Calculated properties

PET-OMAD-S (machine-learned potential) predicts that Zr3NbGa2C2 (P3m1) has an elastic constant C44 of 94.11 GPa, a Poisson's ratio (Hill average) of 0.237, a longitudinal speed of sound in a polycrystal of 5.934 km/s, a transverse speed of sound in a polycrystal of 3.482 km/s and an elastic Debye temperature of 457.2 K.

r2SCAN+SOC predicts that a (0 0 1)-oriented RuRh₂ surface (I4/mmm) (11.3 Å film) has a surface energy of 2.51 J/m².